compound & space group & functional & electron occupation of the 5d subshell per iridium atom & E$_{F}$-referenced center of mass of the occupied Ir 5d partial DOS [eV] & electron occupation of the 5d subshell per platinum atom & E$_{F}$-referenced center of mass of the occupied Pt 5d partial DOS [eV] \\
\hline
IrPt & R-3m & r2SCAN & 7.8 & -3.93 & 8.9 & -3.71 \\